- delafossite ScCuO2 (11-20) (space group R-3m), 8.0 Å film: r²SCAN+D3(BJ)-ATM surface energy γ 1.38 J/m^2
- C54 titanium disilicide (110), 8.2 Å film: optB88-vdW (remark: doubtful: it includes the strain energy of another functional's geometry) surface energy γ 2.26 J/m^2
- BiTeS (010) (space group C2/m), 6.4 Å film: PBEsol surface energy γ 0.47 J/m^2
- ZrNbNO3 (100) (space group P2_1), 10.0 Å film: WC (remark: doubtful: it includes the strain energy of another functional's geometry) surface energy γ 1.35 J/m^2
- Pd5Au4Bi (110) (space group P4/mmm), 4.7 Å film: r²SCAN+SOC (remark: doubtful: it includes the strain energy of another functional's geometry) surface energy γ 0.98 J/m^2
- TaNbCrFe (110) (space group P4mm), 4.3 Å film: r²SCAN surface energy γ 2.49 J/m^2
- CoPt5 (space group P-62m), (10-10) surface, 12.3 Å film: PBEsol surface energy γ 2.30 J/m^2
- SrCd2 (110) (space group Imma), 6.4 Å film: PBEsol surface energy γ 0.78 J/m^2